{"compound": "bare Ir(111)", "system": "ordered monolayer of the sulfonic acid C12H26O3S (R-SO3H → RSO3* + ½ H2, R = dodecyl), 4.49 molecules per nm², 2 per cell", "method": "r²SCAN+rVV10 on rev-vdW-DF2 geometries", "remark": "not checked against measurements", "work function of the uncoated surface [eV]": 5.64}
{"compound": "clean RuO₂(110)", "system": "ordered monolayer of the amine C12H27N (R-NH2 → RNH2*, R = dodecyl), 2-molecule cell, 3.4 molecules/nm²", "method": "optB88-vdW on rev-vdW-DF2 geometries", "remark": "not checked against measurements; r2SCAN+rVV10's magnetism here may be an artefact; noisy by about 0.05 eV", "work function of the uncoated surface [eV]": 5.76}
{"compound": "bare Al(111)", "system": "ordered monolayer of the phosphonic acid C12H27O3P (R-PO(OH)2 → RPO3H* + ½ H2, R = dodecyl), 3.63 molecules per nm², 1 per cell", "method": "optB88-vdW on rev-vdW-DF2 geometries", "remark": "not checked against measurements; noisy by about 0.05 eV", "work function of the uncoated surface [eV]": 4.23}
{"compound": "clean titanium (0001) surface", "system": "ordered monolayer of the thiol C18H38S (R-SH → RS* + ½ H2, R = octadecyl), 2-molecule cell, 5.39 molecules/nm²", "method": "optB88-vdW on rev-vdW-DF2 geometries", "remark": "not checked against measurements; r2SCAN+rVV10's magnetism here may be an artefact; noisy by about 0.05 eV", "work function of the uncoated surface [eV]": 4.58}